Computed values

KUF6 [R-3]
functional: PBEsol
bulk modulus: 14 GPa

Ni2HfSi [Pmma]
functional: MACE-MPA-0 (machine-learned potential)
bulk modulus: 174 GPa

MgPdNiIn [F-43m]
functional: r2SCAN
bulk modulus: 122 GPa

MgYAu2 [P4/mmm]
functional: r2SCAN
bulk modulus: 87 GPa

ScCuZnAl [F-43m]
functional: HSE06
bulk modulus: 98 GPa

Sr2ScInTe4 [P2/m]
functional: r2SCAN
bulk modulus: 36 GPa

In5P2As2Sb [C2]
functional: r2SCAN
bulk modulus: 58 GPa

Sc4CoCu3 [P4/mmm]
functional: PBEsol
bulk modulus: 104 GPa

GaIn3AlN5 [R3m], on the lattice of ScIn3AlN5
functional: SevenNet-0 (machine-learned potential)
bulk modulus: 112 GPa

Ba2MgRhO6 [Fm-3m]
functional: SevenNet-l3i5 (machine-learned potential)
remark: not the ground state
bulk modulus: 119 GPa

RuPt4Ni3 [I4/mmm]
functional: PBEsol
bulk modulus: 264 GPa

Rb2TeO4 [I4/mmm]
functional: SevenNet-0 (machine-learned potential)
bulk modulus: 41 GPa

TaNb2WC4 [R-3m], R-3m order with 20% unlike pairs
functional: MACE-MPA-0 (machine-learned potential)
bulk modulus: 344 GPa

Zn2Cd4Se3Te3 [Cm]
functional: PET-OMat-S (machine-learned potential)
bulk modulus: 42 GPa

Ni3Pd3Ga2 [Pmmm]
functional: r2SCAN
bulk modulus: 184 GPa

WPt5 [P4/mmm]
functional: PBEsol
bulk modulus: 293 GPa

Ti2Co3Zn [P-3m1]
functional: SevenNet-0 (machine-learned potential)
bulk modulus: 187 GPa

Mg2CoAl [P63/mmc]
functional: HSE06
bulk modulus: 79 GPa

Mo4Mn5CrFe2 [C2/m]
functional: r2SCAN
bulk modulus: 301 GPa

ZrPtAl [P-62m]
functional: PET-OMAD-S (machine-learned potential)
bulk modulus: 150 GPa

Mg2GdPd [I4/mmm]
functional: HSE06
bulk modulus: 59 GPa

Cs2CeI6 [Fm-3m]
functional: r2SCAN
bulk modulus: 9 GPa

GaB2P2Sb [P3m1]
functional: PET-OMAD-S (machine-learned potential)
bulk modulus: 106 GPa

NiTi2S4 [C2/m]
functional: MACE-MPA-0 (machine-learned potential)
bulk modulus: 92 GPa